DFT (r2SCAN) predicts that a (100)-oriented surface of Fe4AlGeO8 (P213) has a surface energy γ of 0.8 J/m².
DFT (r2SCAN) gives the (10-10) surface of BaCdPF (P63mc) a VBM depth below vacuum of 3.7 eV.